{"compound": "InAl2NAs2", "space_group": "P3m1", "system": "(11-20) surface, 9.6 Å film", "method": "PBEsol", "EA [eV]": 4.64}
{"compound": "PdNiF6(10-10) surface", "space_group": "R-3, No. 148", "system": "thickness t = 5.7 Å", "method": "PBEsol", "EA [eV]": 7.76}
{"compound": "Mg3H4Si2O9", "space_group": "P31m", "system": "sheet, 1 layer", "method": "r2SCAN+D3(BJ)", "remark": "doubtful", "EA [eV]": 0.49}
{"compound": "Rb2NiSb2", "system": "(100)-oriented slab, ca. 7 Å thick, in the ordered crystal's own setting, outermost Sb sites occupied by As", "method": "PBEsol", "EA [eV]": 1.21}
{"compound": "KNa2P", "space_group": "Pmmn", "system": "(010) surface, 6.4 Å film", "method": "HSE12", "EA [eV]": 1.89}
{"compound": "Li2ZrO3", "space_group": "Cmmm", "system": "(010) surface, 9.5 Å film", "method": "PBEsol", "EA [eV]": 2.33}
{"compound": "BeGeN2", "system": "(110)-oriented slab, roughly 7 angstroms thick, using the ordered phase's crystallographic axes", "method": "mTASK", "EA [eV]": 2.95}
{"compound": "Li2SiO3(110) surface", "space_group": "Cmc21, No. 36", "system": "thickness t = 4.7 Å", "method": "PBEsol", "EA [eV]": 1.74}
{"compound": "NaAuSe2", "space_group": "P21/c", "system": "(010) surface, 12.5 Å film", "method": "vdW-DF-cx", "EA [eV]": 4.70}
{"compound": "alpha-Ga2O3(0001) surface", "space_group": "R-3c, No. 167", "system": "thickness t = 4.5 Å", "method": "PBEsol", "EA [eV]": 3.81, "experiment": "Ga2O3 (β): electron affinity = 4 eV (bulk)"}
{"compound": "BaAuGa(001) surface", "space_group": "P213, No. 198", "system": "thickness t = 6.9 Å", "method": "HSE06", "EA [eV]": 2.73}
{"compound": "Al6PAs5", "space_group": "C2", "system": "(100) surface, 17.9 Å film", "method": "LDA", "EA [eV]": 4.64}
{"compound": "Ga6P5As(10-10) surface", "space_group": "P31m, No. 157", "system": "thickness t = 5.8 Å", "method": "HSE06", "EA [eV]": 4.31}
{"compound": "CdHgAsBr", "space_group": "Pmma", "system": "sheet, 2 layers", "method": "HISS+SOC", "EA [eV]": 3.95}
{"compound": "W3MoS4Te4", "system": "Se_S (site 2 of 2) in a sheet, sublattice concentration 1/12", "method": "r2SCAN+D3(BJ)", "EA [eV]": 3.86}
{"compound": "K2CdSnS4(100) surface", "space_group": "C2, No. 5", "system": "thickness t = 17.7 Å", "method": "HSE06", "EA [eV]": 3.50}
{"compound": "RbSr2BiO5(100) surface", "space_group": "Immm, No. 71", "system": "thickness t = 6.3 Å", "method": "r2SCAN", "EA [eV]": 2.96}
{"compound": "Bi3InSe6(100) surface", "space_group": "Cmc21, No. 36", "system": "thickness t = 11.5 Å", "method": "HSE12s", "EA [eV]": 3.60}
{"compound": "K2MgH4(001) surface", "space_group": "I4/mmm, No. 139", "system": "thickness t = 13.4 Å", "method": "PBEsol", "EA [eV]": 0.69}
{"compound": "AmOCl(100) surface", "space_group": "P4/nmm, No. 129", "system": "thickness t = 9.9 Å", "method": "HSE06", "remark": "doubtful", "EA [eV]": 3.08}
{"compound": "MgSnO3(11-20) surface", "space_group": "R3c, No. 161", "system": "thickness t = 7.9 Å", "method": "r2SCAN", "EA [eV]": 5.35}
{"compound": "LiLuSTe", "space_group": "P3m1", "system": "(11-20) surface, 6.1 Å film", "method": "HISS+SOC", "EA [eV]": 2.77}
{"compound": "CdZnS2", "system": "(110) film, about 10 Å thick ({21-30} on the underlying hexagonal axes)", "method": "HISS", "EA [eV]": 3.69}
{"compound": "CdTe", "space_group": "Pmmn", "system": "(100) surface, 11.5 Å film", "method": "PBEsol", "EA [eV]": 4.05, "experiment": "CdTe (zinc blende, F-43m): electron affinity = 4.3 eV"}
{"compound": "BaCaHgBi2", "space_group": "Cmc21", "system": "(010) surface, 9.3 Å film", "method": "vdW-DF-cx", "EA [eV]": 2.37}
{"compound": "BeCd2O3(110) surface", "space_group": "Cmc21, No. 36", "system": "thickness t = 15.0 Å", "method": "r2SCAN+D3(BJ)-ATM", "EA [eV]": 4.85}
{"compound": "MgCdSSe(010) surface", "space_group": "Pmc21, No. 26", "system": "thickness t = 14.4 Å", "method": "HSE06", "EA [eV]": 3.96}
{"compound": "Cd5SSe2Te2(010) surface", "space_group": "Cm, No. 8", "system": "thickness t = 6.6 Å", "method": "mBEEF", "EA [eV]": 3.99}
{"compound": "Sc2Se3(001) surface", "space_group": "Fddd, No. 70", "system": "thickness t = 11.4 Å", "method": "HSE06", "EA [eV]": 3.85}
{"compound": "CsBH4", "system": "(001) film, about 14 Å thick (on the ordered crystal's own axes)", "method": "HSE06", "EA [eV]": 0.67}
{"compound": "Cs2NaVO4(010) surface", "space_group": "P21/m, No. 11", "system": "thickness t = 6.1 Å", "method": "r2SCAN", "EA [eV]": 0.60}
{"compound": "PtSnMoS6", "space_group": "P312", "system": "sheet, 2 layers", "method": "HLE17", "EA [eV]": 6.94}